Formula, Symmetry, Case, Method, Result
PtMoTiHf, I4/mmm, -, HISS, calculated band gap 0.0 eV
Mo2TiSi2C5, R3m, "under biaxial strain of +2% in the (0001) plane, other dimensions fixed", HSE06 hybrid DFT, calculated band gap 0.0 eV
Pd5Rh, P4/mmm, (100) in-plane biaxial strain of -2%, HSE06 hybrid DFT, calculated band gap 0.0 eV
ZrNi3B, Pm-3m, -, r2SCAN meta-GGA, density of states within about 0.2 eV of the Fermi level 0.879 states/eV per atom